Compound & Space group & Case & Functional & Remark & Result \\
\hline
O_i in a-In-Ga-Zn-O (In:Ga:Zn = 3:1:1) & - & site with a peroxide local minimum at q = 0, O–cation distances 2.19 Å (In) and 2.25 Å (In) at one end, 2.05 Å (Zn) and 2.23 Å (In) at the other & HSE06 (relaxed in HSE06) & a learned potential made the glass; not checked against measurements, and a related check on crystals missed; one site in one model; includes a lasting rearrangement of the glass & double acceptor level (-1/-2) below E_c 1.04 eV; transition level (0/-2) above E_v 1.59 eV; double acceptor level (-1/-2) above E_v 1.19 eV \\
gaseous tetramethoxohafnium (Hf(OMe)4) & - & O atom (bonded to C and Hf; one of 4 alike), molecule in vacuo & r²SCAN ΔSCF on r²SCAN+rVV10 geometries & its lab check passed, but lacked some of these elements & O 1s binding energy (referenced to the vacuum level, calibrated to one measured line) 536.89 eV; O 1s BE shift from O with 2 bonded H neighbors in H2O vapor -3.01 eV; initial-state O 1s chemical shift referenced to O bonded to 2 H atoms in the free H2O molecule -0.75 eV; final-state component ΔE_final of the O 1s shift from O bonded to 2 H in H2O gas -2.26 eV \\
wurtzite InN & P63mc & interstitial P & DD-RSH-CAM + a hydrogenic model with r²SCAN's band mass & an unsure finite-size correction; a lower state may be missing; this method missed its lab check & transition level (+4/+3) above E_v 0.60 eV; transition level (+4/+3) below E_c 0.09 eV; triple donor level (+3/+2) above E_v 0.63 eV; triple donor level (+3/+2) below E_c 0.05 eV; double donor level (+2/+1) above E_v 0.66 eV; double donor level (+2/+1) below E_c 0.02 eV \\
PtSi & Pnma & free-standing 0.72 nm thick (010) film, 4 atomic layers & PBEsol on rescaled r²SCAN geometries & - & density of states at the Fermi level 0.419 states/(eV atom) \\